Compound  System  Method  Remark  ΔE vs. polar Pca21 film [meV per formula unit]
monoclinic (P21/c) HfO2 with Ce on 6.25% of the cation sites  clamped to the polar phase's (001) plane at -1% biaxial strain, in its own lowest orientation, one quasi-random Hf30Ce2O64 cell  r2SCAN  not checked against measurements  -35.0